1. InGaZnO4 (space group P2/m), Li on Zn's site, Ga and Zn ordered in rows, charge +1, spin 1, about C1 symmetry, nucleus: Li with 5 O at 1.90 to 2.30 Å, part of the defect, 1.97 Å from the atom with the most spin: PBEsol on HSE06 geometries contact hyperfine coupling to the lithium-7 nucleus -1.96 MHz, b(⁷Li) in A∥ = a + 2b 0.76 MHz, quadrupole coupling constant χ(⁷Li) -0.06 MHz, net unpaired spin inside the atomic Voronoi polyhedron -0.005 electrons